Computed values

## LaNiGa2 (space group Cmcm)
GGA-PBEsol results
density: 7.30 g/cm³
electronic DOS g(EF): 0.89 per eV per atom

## PbGeS2 (space group P21)
r²SCAN+rVV10 results
density: 5.93 g/cm³
E_coh per atom: 3.80 eV/atom

## tetragonal CsNi2As2 (space group I4/mmm, tetragonal), (001)-oriented surface, no spin
r²SCAN results
γ_surf: 0.34 J/m2

## trigonal MgZn2F6 (space group P-31m, trigonal)
r²SCAN+rVV10 results
vertical energy spacing from the valence band edge to the next band below: 0.28 eV
smallest energy separation to the next band among states near the valence band maximum: 0.00 eV
magnitude of the exchange splitting of the conduction band edge: 0.00 eV
energy separation between the VBM and the opposite-spin valence band edge: 0.00 eV

## tetragonal AcNiGe (space group P4/nmm, tetragonal)
r²SCAN+rVV10 results
density: 8.88 g/cm³
E_coh per atom: 4.89 eV/atom
electronic DOS g(EF): 0.686 per eV per atom

## tetragonal Sr2ZnGe2OSe4S2 (space group P-421m, tetragonal)
r²SCAN results
E_f: -1.35 eV/atom

## rhombohedral BiAlO3
HSE results
E_f: -2.08 eV/atom

## rhombohedral KNa2AlH6 (space group R3, rhombohedral), element: Na, temperature: 600, vacancies: 2
PET-MAD corrected by r²SCAN, by classical dynamics results
remark: an upper limit
base-10 logarithm of the sodium tracer diffusivity D* (or its upper bound) at 600 K and 2% vacancies on the Na sublattice, by MD using a DFT-corrected machine-learning potential: -6.76 cm²/s
logarithm of the sodium ion conductivity (or its upper limit) at 600 K with 2% vacancies on the sodium sublattice: -1.84 log₁₀ of S/cm

## orthorhombic Ni4Bi3Sb (space group Pmm2, orthorhombic)
r²SCAN results
E_f: -0.04 eV/atom

## 2H-PbI2 (space group P-3m1), (0001) surface
r²SCAN+rVV10 results
ionization potential (semilocal DFT): 6.38 eV
CBM depth below vacuum (semi-local functional): 3.80 eV

## trigonal calcium diiodide (space group P-3m1, trigonal)
r²SCAN+rVV10 results
volume per atom: 40.2 Å³ per atom

## compound IrSn2 (C1) with tin richness equal to 0
PBE (five facets) results
average surface energy γ_avg: 0.735 J/m2
dominant-facet area fraction: 74.6 %
mean work function: 4.38 eV

## EuIrP (space group P213), (110) surface
RPBE results
RPBE activation energy for N2* dissociation: 2.86 eV
DFT-RPBE N2 dissociation barrier starting from the gas-phase molecule: 2.15 eV
DFT-RPBE energy of side-by-side N2 dissociation products: 0.76 eV
RPBE energy of the N2 dissociation transition state relative to the gas-phase molecule and clean surface: 2.15 eV
DFT-RPBE adsorption energy Ead of molecularly adsorbed N2: -0.70 eV

## cubic Sc2NF3 (space group Pn-3m, cubic)
GW (G₀W₀@r²SCAN) results
calculated band-gap energy: 3.41 eV

## 35 nm Si layer doped with 6×10²⁰ cm⁻³ P on a substrate doped with 2×10¹⁷ cm⁻³ B after annealing at 1250 °C for 0.0036 s
PBEsol results
sheet resistivity: 128 Ω/sq
active surface dopant concentration Ns: 40.5 10¹⁹ cm⁻³

## SiMe(N1CCC1)3, 120 °C
PBE-D3 results
ETS(oxide): -0.04 eV
energy of reaction on the oxide: -0.65 eV